Computed values

At the r2SCAN+rVV10 level, the reaction SiH4(g) + Cl* → H* + SiH3Cl(g) (exchange with a surface group; the two bonds swap partners) at a surface Ge atom on chlorine-covered germanium (110) surface (1.36 nm² cell) (remark: includes the strain of a crowded layer) shows a d(H–Ge) at the TS (bond formed) of 1.73 angstrom, a d(Si–Cl) at the TS (bond formed) of 2.38 angstrom, a TS bond length of the H–Si bond that is cleaved of 1.76 angstrom, a TS bond length of the Ge–Cl bond that is cleaved of 2.38 angstrom and a lower bound on the imaginary mode frequency at the first-order saddle point of 346 cm⁻¹.